At the r2SCAN+rVV10 level, an O atom (in CHO; bonded to C, and to Ir of the surface) of reacted HCHO (split into CHO (on Ir) and H (on Ir)) on clean Ir(111) (coverage 0.98 per nm²) (remark: other products may be lower) shows a bond length O-C of 1.25 Å, a bond length O-Ir (to the surface) of 2.14 Å and a height above the adsorbate-free surface's top heavy atom of 2.1 Å.
According to HSE06 + Boltzmann transport with a constant mean free path, Li₂Ca₂Ta₃O₁₀ in I4/mmm, #139 (r2SCAN structure) (remark: the same calculation in r2SCAN missed its lab check; so anisotropic that a polycrystal's value can lie far from the mean; numerically unsure, as it hardly conducts in one direction) has an ordinary weak-field Hall coefficient at 295 K (negative if electron-like) (field along a) of -12.1 ×10⁻¹⁰ m³/C, an ordinary weak-field Hall coefficient at 295 K (negative if electron-like) (field along c) of -12.8 ×10⁻¹⁰ m³/C and an ordinary weak-field Hall coefficient at 295 K (negative if electron-like) (averaged over directions) of -12.3 ×10⁻¹⁰ m³/C.
At the transition-state theory on r2SCAN+rVV10 level, RuO4 adsorbed on a full inhibitor layer of octylphosphonic acid (bound by OctPO3H2 + NH2* → PC8H18O3* + NH3; 4.3 per nm²), less one molecule per cell, on a-Si₃N₄ with 4.3 NH₂/nm² and 4.3 NH/nm² (1.16 nm² cell) (remark: not checked against measurements; one patch of a glass that a learned potential made; the reference layer relaxed to a lower form; the slab has a lower form; with estimated vibrations) shows a Arrhenius activation energy of molecular desorption (250 °C) of 0.29 eV, a log10 of the prefactor of molecular desorption in s⁻¹ (250 °C) of 15.4, a log10 of the rate constant of molecular desorption in s⁻¹ (150 °C) of 11.9, a log10 of the rate constant of molecular desorption in s⁻¹ (250 °C) of 12.6 and a log10 of the rate constant of molecular desorption in s⁻¹ (350 °C) of 13.0.
According to rev-vdW-DF2//r2SCAN+rVV10, the reaction Si-H* + Ru(PhEt)(Et-chd) → Si-Ru(Et-chd)(PhEt·H)* (Ru(PhEt)(Et-chd) = (1-ethyl-1,4-cyclohexadiene)(ethylbenzene)ruthenium) on Si(100)-(2×1), with one H on each dimer atom (1.18 nm² cell) (remark: not checked against measurements; the path runs on past a lower product) has a reaction energy (from the separated reactants to the adsorbed products) of 0.16 eV.
According to r2SCAN-D4//PBE0-D3(BJ), the gas-phase reaction SiMe3(OMe) → SiMe3 + OMe (remark: not checked against measurements) has a bond dissociation enthalpy at 298 K of 455.4 kJ/mol.
According to r²SCAN, a Ga atom (neighbours O at 1.83, 1.85, 1.90 and 1.90 Å; nearest metal Zn at 3.01 Å; 4.36 Å from the defect) at an O vacancy (charge +1; the missing O was bonded to 2 In, 1 Ga and 1 Zn; nearest metals In at 2.0 Å, Zn at 2.2 Å, Ga at 2.3 Å, In at 2.8 Å and Zn at 3.2 Å) in amorphous InGaZnO4 (remark: a learned potential made the glass; it may ionize in a larger cell; this form is never the stable one in HSE06) has a net s spin on the atom (in its PAW sphere) of 0.007 electrons, a net p spin on the atom (in its PAW sphere) of 0.006 electrons and a net d spin on the atom (in its PAW sphere) of 0.001 electrons.
According to RPBE on rescaled r2SCAN geometries, Bᵢ in TaC (tantalum monocarbide) in Fm3̄m, #225 (most stable site, B next to 3 C and 1 Ta, B taken from B2H6 with release of H2) (remark: not checked against measurements) has a solution energy (without zero-point energy) of 3.88 eV and a solution energy (with zero-point energy from r2SCAN) of 3.59 eV.
At the r2SCAN+rVV10 level, a free-standing (010) film of 6 cation layers cut from monoclinic (P21/c) ZrO2 (with 2 HCl taken up on each face per 27 Å² cell) (remark: not checked against measurements; sensitive to the arrangement of H) shows a magnitude of the difference between its faces' vacuum levels of 0.00 eV and a change in ionisation energy from the bare film (from the bulk band edge, mean of both faces) of 0.45 eV.